First-principles data

monoclinic ZrO2 (P21/c, #14), complex of Ga incorporated on the Zr sublattice and N incorporated on the O sublattice, charge -1, spin 1/2, on the O site with 3 Zr at a mean 2.09 Å, about C1 symmetry, nucleus: Zr with 6 O at 2.04 to 2.27 Å and 1 N at 2.20 Å, 2.2 Å from the atom with the most spin
functional: PBEsol on HSE06 geometries
remark: this charge is never the stable one
CQ(⁹¹Zr): -21.0 MHz
spin-up minus spin-down electron count in the atom's Voronoi cell: 0.001 electrons

one Cd atom on free-standing monolayer 1T-HfS2 with two S vacancies, one in each face and as close as they can be
functional: HSE06+rVV10 on r2SCAN+rVV10 geometries
remark: the same calculation in r2SCAN+rVV10 missed its lab check
depth of the deepest binding site below the free-atom energy (positive if bound): 1.18 eV
ETS − E_free atom for penetration through the sheet: 0.86 eV
energy of the most strongly bound site measured from the adatom state on the pristine sheet: -0.96 eV
ETS for penetration vs. adatom on the pristine sheet: 1.08 eV

bare Al(111) substrate, ordered monolayer of the thiol C12H26S (R-SH → RS* + ½ H2, R = dodecyl), packing density 3.63 molecules/nm², 1 per supercell
functional: BEEF-vdW on rev-vdW-DF2 geometries
remark: this kind of calculation missed its lab check; such changes were mostly too negative; a thicker slab binds a little more weakly
overlayer-induced change in work function ΔW: -0.78 eV

Ga_i in amorphous Mo2C, largest-void insertion with ionic relaxation, mean of the per-site values
functional: r2SCAN
remark: a learned potential made the glass
Bader charge of Ga at its equilibrium site: -0.01 e
volume enclosed by the zero-flux surfaces around Ga at its equilibrium site: 12.8 Å3
magnetic moment on Ga at its relaxed site: 0 μ_B
d_min(Ga–X) at rest, X = any neighbouring atom: 2.25 Å

gaseous Mo(NtBu)Cl, name: (tert-butylimido)chloromolybdenum
functional: CCSD(T)//ωB97X-D3(BJ)
remark: not checked against measurements
adiabatic ionization energy: 7.41 eV
vertical EA: 1.21 eV
adiabatic EA: 1.34 eV
negative-ion vertical detachment energy: 1.33 eV

a-Ga2O3, Ga atom (with a share of the trapped electrons; neighbours O at 1.89, 1.89 and 1.93 Å; nearest metal Ga at 2.54 Å; 4.1 Å from the defect) at interstitial H (charge -1; as a hydroxyl; nearest metals Ga at 2.4 Å, Ga at 2.5 Å, Ga at 2.7 Å, Ga at 2.7 Å and Ga at 2.8 Å)
functional: r2SCAN
remark: such values missed their lab check; a learned potential made the glass; metals trap two of the electrons
⁷¹Ga quadrupolar coupling constant C_Q: -23.8 MHz
asymmetry parameter η of the electric field gradient tensor: 0.48

hexagonal N1 Ta1 (P-6m2, #187), Be diffusion via vacancies, Ta-site substitutional–vacancy pair, vacancy also on the Ta site
functional: r2SCAN
remark: a structure wasn't relaxed in its final electronic state
net Bader charge of the Be atom in the transition state: 1.65 e
μ(Be) at the transition state: 0.01 μ_B
relaxation volume at the saddle point: -2.3 Å3
closest Be-N contact in the saddle-point configuration: 1.68 Å

H diffusion into the Pd(111) surface, most weakly bound H adatom at a coverage of 10.1 atoms/nm² (6 per cell), the rest remaining adsorbed, from its most stable surface site to its most stable subsurface site within 2.15 Å of the surface
functional: BEEF-vdW on rescaled rev-vdW-DF2 geometries
remark: not checked against measurements
overall barrier height excluding zero-point energy: 0.34 eV

breakdown of Mo(CH2CHCH2)3(CH2CHCH)* into Mo(CH2CHCH2)3* and CH2CHCH* on an Mo(110) surface carrying a preadsorbed O layer of 9.1 atoms per nm², slab cell with a surface area of 1.75 nm²
functional: optB88-vdW//rev-vdW-DF2
remark: the same calculation in rev-vdW-DF2 missed its lab check on clean surfaces' barriers; the clean surface was searched harder than the layer; the clean surface's cell may differ in width; the clean surface's value is doubtful
ETS(covered) − ETS(clean), both relative to the gas phase: 2.14 eV

Ge4SeS3 (P-1), Si on Se's site, an ordered alloy
functional: HSE06
remark: a charge may not be stable
E(+4/+2) - E_VBM: 0.13 eV
E_CBM - E(+4/+2): 1.50 eV
E(+2/+1) - E_VBM: 0.33 eV
E_CBM - E(+2/+1): 1.31 eV
E(+1/0) - E_VBM: 0.39 eV
donor ionization energy (+1/0): 1.24 eV

cuprite Cu2O, complex of Na incorporated on the Cu sublattice and Zn incorporated on the Cu sublattice, lowest formation energy configuration for each q
functional: HSE06
remark: the supercell may bias an open shell's anisotropy; it may have changed its form; not checked against measurements
thermodynamic transition level ε(0/-1) relative to the valence band maximum at a hydrostatic volumetric strain of -1.5%: 1.820 eV

Tl-doped GaAs (F-43m, 6.25% of Ga sites substituted, 1.4×10²¹ cm⁻³), neutral dopants in a periodic supercell, undoped r2SCAN lattice parameters, without SOC
functional: r2SCAN
remark: not checked against measurements
zone-folding-corrected conduction-band group velocity relative to the undoped band's, at the Fermi level that one electron per dopant would give: 1
unfolded conduction band (CB) weight at the Fermi level for an electron density equal to the dopant density: 95 %
fraction of conduction-band weight on thallium at the level one electron per dopant would fill to: 7.3 %
site-projected conduction-band weight (replaced atom, before doping, at the level reached with one electron per dopant): 3.9 %

gaseous Rh(C5Me5)(C2H4), name: (ethylene)(pentamethylcyclopentadienyl)rhodium
functional: G0W0@ωB97X-D3(BJ)//ωB97X-D3(BJ)
remark: not checked against measurements
binding energy of occupied level 7 counted down from the HOMO, degenerate levels counted once: 9.9 eV
binding energy of occupied level 8 counted down from the HOMO, degenerate levels counted once: 11.8 eV
binding energy of occupied level 9 counted down from the HOMO, degenerate levels counted once: 11.8 eV
binding energy of occupied level 10 counted down from the HOMO, degenerate levels counted once: 12.6 eV
binding energy of occupied level 11 counted down from the HOMO, degenerate levels counted once: 13.0 eV
binding energy of occupied level 12 counted down from the HOMO, degenerate levels counted once: 13.4 eV

V_O + H near the interface of a-Al2O3 on a-SiO2, at a depth of 2.6 Å in amorphous Al2O3 from interface 1
functional: HISS
remark: one site in one model; includes a wider rearrangement of the stack; a lower structure may be missing; the passivant doesn't stay bonded at the defect; not checked against measurements
binding energy with respect to atomic H (positive = exothermic binding), q = +2 → +2: 0.19 eV

the reaction SiH3Cl* → SiH2Cl* + H* on Co/Si-terminated CoSi(100) precovered with 3.2 Me-amd per nm², 1.56 nm² cell, Me-amd: N,N'-dimethylacetamidinate
functional: harmonic transition-state theory on r2SCAN+rVV10//rev-vdW-DF2
remark: the same calculation in rev-vdW-DF2 missed its lab check on clean surfaces' barriers; the layer has a lower arrangement that the search missed; the surface itself rearranges; the layer rearranges into a higher form than its reference, and a lower one may exist; the slab's lower magnetic state isn't used
log₁₀ of the reaction probability per gas-surface collision at 300 °C, without blocking by the layer: 0.0

tetragonal N3 Nb4 (I4/mmm, #139), Si diffusion via vacancies, Nb-site substitutional–vacancy pair, vacancy also on the Nb site
functional: r2SCAN
remark: not checked against measurements
impurity–vacancy binding energy (positive if attractive): 0.60 eV